Computed values

Q: What does r2SCAN+U, scaled to measurement give for phenakite-type LiZnAsO₄?
A: The energy of Mn²⁺'s emission from r2SCAN+U is 2.46 eV.

Task: estimate the VASP (PBEsol with hybrid band edges) result for GaAs, doped with 10^17 cm⁻³ Sn, grown at 600 °C with anion share 0.
Answer: log10 of the holes per cm³ 16.25, acceptor level 0.107 eV, log10 of the compensating charge per cm³ 16.53, log10 of the solubility per cm³ 18.19 and supersaturation -0.211 eV

Task: estimate the r²SCAN result for KBF₄ in F4̄3m.
Answer: formation energy -3.19 eV per atom
In experiments on KBF4 (Pnma), the formation enthalpy is -1882 kJ/mol (298 K).

Q: What does PBEsol interface line-up with HSE06 oxide band edges give for TiN on 1.9 nm HfO2 and 0.7 nm SiO2, oxygen plane with 3 N, contact plane with 4 Ga?
A: The effective work function is 4.74 eV.

Task: estimate the HSE (32% exact exchange) result for C in Al45In3N48 at +1% strain.
Answer: energy over the unstrained binaries 38 meV per cation

Task: estimate the r²SCAN result for Ho₂Ni₂Bi₃Sb in P4mm.
Answer: density 10.67 g/cm³, energy above competing phases 96 meV/atom and states at Fermi level 0.49 per eV per atom

Task: estimate the VASP (PBEsol) result for a crystal of WSe₂ grown at anion share 0.5 and a temperature of 600 °C, with arsenic doping of 10^18 per cm³ (remark: an upper limit).
Answer: log10 of the compensating charge per cm³ 12

Task: estimate the r²SCAN result for thortveitite-type Cd₂As₂O₇.
Answer: net magnetic moment 0.00 μB per atom

Task: estimate the r²SCAN result for Hᵢ in TiPdGe in Pnma.
Answer: binding energy of one added H atom -0.40 eV, volume that one added H atom takes up 1.9 Å³ and change of the cell's net moment with one H atom added 0.00 μB

Task: estimate the r²SCAN result for Rb₂ZrO₂S in Cmcm.
Answer: volume 23.3 Å³ per atom

Q: What does a learned potential, on slabs that it relaxed and DFT didn't give for Y₂B₂Cl in P6̄m2 (face: (0 0 1))?
A: The mean surface energy of the equilibrium shape, from slabs that a learned potential relaxed and DFT didn't is 1.14 J/m², the share of the equilibrium shape on its main form of face, from slabs that a learned potential relaxed and DFT didn't is 35 %, the flatness of the equilibrium shape, from slabs that a learned potential relaxed and DFT didn't is 1.79, the elongation of the equilibrium shape, from slabs that a learned potential relaxed and DFT didn't is 1, the sphericity of the equilibrium shape, from slabs that a learned potential relaxed and DFT didn't is 0.91 and the share of the equilibrium shape on {001}, from slabs that a learned potential relaxed and DFT didn't is 35 %.

Q: What does r²SCAN give for CdUO₄ in Cmmm?
A: The net magnetic moment is 0.00 μB per atom.